Pt₂B (platinum boride) (Pnnm) was studied in DFT (PBEsol), where its volume equals 13 Å³ per atom.

LaYTa₂O₈ (lanthanum yttrium tantalum oxide) (P2) ((1,1) superlattice) was studied in DFT (r2SCAN), where its electron effective mass equals 1.71 electron masses.